DFT results

1. Ti2Bi (I4/mmm): r2SCAN mass density 7.83 g/cm³, formation energy ΔEcp relative to the most competing phases -41 meV atom⁻¹, cohesive energy of the solid 4.13 eV per atom, DOS at EF 0.50 per eV per atom
2. ScNiSi (Imm2): r2SCAN mass density 4.95 g/cm³, formation energy ΔEcp relative to the most competing phases 16 meV atom⁻¹, cohesive energy of the solid 5.34 eV per atom, DOS at EF 0.39 per eV per atom
3. NiCr2O4 (I41/amd): r2SCAN+U mass density 5.24 g/cm³ [measured: NiCr2O4 (spinel, Fd-3m): density 5.27 g/cm³]
4. Sr5SnBr6 (C2/m): r2SCAN+rVV10 mass density 3.73 g/cm³, formation energy ΔEcp relative to the most competing phases 71 meV atom⁻¹, cohesive energy of the solid 3.78 eV per atom
5. MgSiO2(OH)2 (Pm): r2SCAN mass density 3.41 g/cm³, formation energy ΔEcp relative to the most competing phases 138 meV atom⁻¹, cohesive energy of the solid 4.98 eV per atom [measured: MgSiO2(OH)2 (phase H, Pnnm): density 3.47 g/cm³]
6. Y3GaTe6 (Fdd2): r2SCAN+rVV10 mass density 5.42 g/cm³, formation energy ΔEcp relative to the most competing phases 119 meV atom⁻¹, cohesive energy of the solid 4.35 eV per atom
7. NaSnAs (P63mc): r2SCAN mass density 4.38 g/cm³, cohesive energy of the solid 2.82 eV per atom
8. chalcopyrite CuInTe2: r2SCAN mass density 5.94 g/cm³, formation energy ΔEcp relative to the most competing phases -31 meV atom⁻¹, cohesive energy of the solid 3.07 eV per atom [measured: density 6.1 g/cm³ (chalcopyrite), cohesive energy 2.78 eV per atom (heat of atomization)]
9. MgPb (P-6m2): r2SCAN mass density 7.28 g/cm³, cohesive energy of the solid 2.29 eV per atom, DOS at EF 0.40 per eV per atom
10. beta-ThCl4: PBE mass density 4.36 g/cm³, formation energy ΔEcp relative to the most competing phases 14 meV atom⁻¹, cohesive energy of the solid 4.61 eV per atom [measured: density 4.59 g/cm³ (tetragonal, 298 K), cohesive energy 4.75 eV per atom (heats of formation)]
11. Ti2Mo2C3P (P63/mmc): r2SCAN mass density 6.57 g/cm³, cohesive energy of the solid 6.52 eV per atom, DOS at EF 0.22 per eV per atom
12. UTa4Si3 (C2/m): PBE mass density 12.83 g/cm³, formation energy ΔEcp relative to the most competing phases 50 meV atom⁻¹, cohesive energy of the solid 7.07 eV per atom, DOS at EF 0.81 per eV per atom